Calculated properties

Within DFT-r2SCAN, Sc5Ge3 in Fmmm is found to have a DOS near E_F (about ±0.4 eV) of 0.942 states/eV per atom. Within TM, CeIrIn5 in #123 is found to have a DOS near E_F (about ±0.4 eV) of 0.794 states/eV per atom, a spin polarization P close to the Fermi level of 41.80 % and a largest atomic spin magnetic moment of 0.776 Bohr magnetons. Within DFT-HSE06, SnSi7C2Ge6 in Imm2 is found to have a DOS near E_F (about ±0.4 eV) of 0.120 states/eV per atom. Pt4ZnCd2Al in #42 was studied in DFT-PBEsol, where its DOS near E_F (about ±0.4 eV) equals 0.244 states/eV per atom and its E_mix (ref. Pt4Zn3Al and Pt4Cd3Al, both I4/mmm) equals 45.70 meV atom⁻¹. PdRh2S4 in #141 was studied in HSE12s, where its DOS near E_F (about ±0.4 eV) equals 0.466 states/eV per atom. Within r²SCAN-L, a neutral vacancy on the calcium sublattice (V_Ca) in SrCaCu2P2 in #164 (24-site supercell) is found to have a DOS near E_F (about ±0.4 eV) of 0.223 states/eV per atom. A substitutional palladium impurity at the platinum site (Pd_Pt) in PtCuAl in #164 (1 out of 12) was studied in HSEsol, where its DOS near E_F (about ±0.4 eV) equals 0.276 states/eV per atom. Within DFT-PBEsol, La3Ir8In in Cm is found to have a DOS near E_F (about ±0.4 eV) of 0.925 states/eV per atom. NbSiSb in #129 was studied in TPSS, where its DOS near E_F (about ±0.4 eV) equals 0.222 states/eV per atom. The neutral hafnium self-interstitial (Hf_i) in Hf6C5 in #166 (33-site supercell) was studied in DFT-r2SCAN, where its DOS near E_F (about ±0.4 eV) equals 0.410 states/eV per atom. A substitutional tungsten impurity at the niobium site (W_Nb) in Nb2Cr3Fe in #166 (1 out of 8) was studied in DFT-r2SCAN, where its DOS near E_F (about ±0.4 eV) equals 0.792 states/eV per atom, its spin polarization P close to the Fermi level equals 15.99 %, its net magnetic moment of the simulation cell (spin only) equals 14.05 Bohr magnetons and its largest atomic spin magnetic moment equals 2.513 Bohr magnetons. Within DFT-HSE06, neutral hydrogen at an interstitial site (H_i) in NaCl-type CeO (32-site supercell) is found to have a DOS near E_F (about ±0.4 eV) of 0.515 states/eV per atom. A substitutional niobium impurity at the platinum site (Nb_Pt) in fluorite-type PtSn2 (1 out of 8) was studied in HISS, where its DOS near E_F (about ±0.4 eV) equals 0.325 states/eV per atom. Neutral antisite carbon on the nitrogen sublattice (C_N) in Nb6C3N in #146 (40-site supercell) was studied in MS-PBEl, where its DOS near E_F (about ±0.4 eV) equals 0.433 states/eV per atom. Within DFT-HSE06, Ti substituting for Zr in ZrTa3Nb4 in P4/mmm (1 in 4) is found to have a DOS near E_F (about ±0.4 eV) of 1.233 states/eV per atom. A substitutional zirconium impurity at the hafnium site (Zr_Hf) in HfTi5N5 in #12 (1 out of 4) was studied in DFT-r2SCAN, where its DOS near E_F (about ±0.4 eV) equals 0.465 states/eV per atom.